DFT results

r2SCAN+rVV10 gives PbTlF3 (No. 62) a shear modulus of 11 GPa and a Young's modulus of 30 GPa.

r²SCAN predicts that Ta2CaCN2 (No. 194) has a shear modulus of 163 GPa and a Young's modulus of 400 GPa.

r2SCAN+rVV10 predicts that ZrP2O6S (No. 122) has a shear modulus of 47 GPa and a Young's modulus of 118 GPa.

r2SCAN+rVV10 predicts that ordered Hg0.5Cd0.5Sb (No. 19) has a shear modulus of 19 GPa and a Young's modulus of 51 GPa.

r²SCAN predicts that SnBaP2S6 (No. 4) has a shear modulus of 13 GPa and a Young's modulus of 32 GPa.

r2SCAN+rVV10 gives ZnMgSi2P4 (No. 7) a shear modulus of 45 GPa and a Young's modulus of 115 GPa.

r²SCAN gives IrP2 (Fdd2) a shear modulus of 142 GPa and a Young's modulus of 347 GPa.

r2SCAN+rVV10 predicts that In3ZnAsSe4 (No. 160) has a shear modulus of 17 GPa and a Young's modulus of 43 GPa.

r²SCAN predicts that Sn5CuCo4Nb3Zr2 (No. 119) has a shear modulus of 81 GPa and a Young's modulus of 205 GPa.

GGA-PBEsol predicts that Sc2BSe (No. 194) has a shear modulus of 57 GPa and a Young's modulus of 144 GPa.

r2SCAN+rVV10 gives GaRu2Ge (No. 225) a shear modulus of 93 GPa and a Young's modulus of 246 GPa.

r²SCAN gives Ta4Ca3O12F2 (No. 166) a shear modulus of 97 GPa and a Young's modulus of 239 GPa.

r2SCAN+rVV10 gives Sn4CaTe5 (No. 139) a shear modulus of 28 GPa and a Young's modulus of 70 GPa.

r2SCAN+rVV10 gives Pt2SiS6 (No. 162) a shear modulus of 33 GPa and a Young's modulus of 80 GPa.

r2SCAN+rVV10 predicts that InO4N (No. 2) has a shear modulus of 18 GPa and a Young's modulus of 46 GPa.

r²SCAN gives InCu2BSe4 (No. 82) a shear modulus of 32 GPa and a Young's modulus of 85 GPa.

GGA-PBEsol predicts that Ag4Ba4Li2K2Po3Te9 (No. 25) has a shear modulus of 20 GPa and a Young's modulus of 49 GPa.

r2SCAN+rVV10 predicts that RhPd2NiNaCs2Te6 (No. 12) has a shear modulus of 17 GPa and a Young's modulus of 44 GPa.

r2SCAN+rVV10 gives KNaSb2Se4 (P1) a shear modulus of 7 GPa and a Young's modulus of 18 GPa.

r2SCAN+rVV10 predicts that ordered In0.5Ga0.5Se (No. 187) has a shear modulus of 17 GPa and a Young's modulus of 43 GPa.

r2SCAN+U gives Pd9FeO10 (No. 10) a shear modulus of 34 GPa and a Young's modulus of 95 GPa.

r²SCAN gives Zr6C5N (No. 12) a shear modulus of 183 GPa and a Young's modulus of 436 GPa.

r2SCAN+U predicts that TaTiMg2O6 (No. 1) has a shear modulus of 81 GPa and a Young's modulus of 209 GPa.

r²SCAN predicts that ZnCd2MgSb4 (No. 7) has a shear modulus of 23 GPa and a Young's modulus of 59 GPa.

r2SCAN+rVV10 predicts that Hg2GaTe3Br (P21) has a shear modulus of 11 GPa and a Young's modulus of 29 GPa.

r²SCAN gives IrReW6 (No. 200) a shear modulus of 148 GPa and a Young's modulus of 386 GPa.

r²SCAN gives BAsO3 (No. 33) a shear modulus of 8 GPa and a Young's modulus of 19 GPa.

r²SCAN predicts that InRhVLi (No. 216) has a shear modulus of 51 GPa and a Young's modulus of 137 GPa.

r2SCAN+rVV10 predicts that Al2CdTe4 (No. 25) has a shear modulus of 15 GPa and a Young's modulus of 40 GPa.

r2SCAN+U gives Mo2LiO6 (No. 2) a shear modulus of 57 GPa and a Young's modulus of 146 GPa.

r2SCAN+U predicts that CrGaF6 (No. 149) has a shear modulus of 57 GPa and a Young's modulus of 141 GPa.

r²SCAN gives ordered Hf0.5Zr0.5Se (No. 187) a shear modulus of 80 GPa and a Young's modulus of 200 GPa.